Calculations on trigonal CoNi3Sn2 (space group P-3m1) with r2SCAN meta-GGA yield an electronic DOS in a window of about ±0.2 eV centered on the Fermi energy of 0.668 states/eV per atom. With GW (G0W0 from r²SCAN), we obtain for Li2HgSnS2Se2 (space group Fmm2) a calculated VBM–CBM gap of 2.3 eV.